Computed values

Compound & Space group & Functional & Remark & Energy relative to the Pca21 structure [meV/atom] \\
\hline
tetragonal HfO2 & - & DFT (PBE) & doubtful: it includes the strain energy of another functional's geometry & 27.27 \\
rhombohedral In2PAs & R3m & PBE+D3 & - & -91.24 \\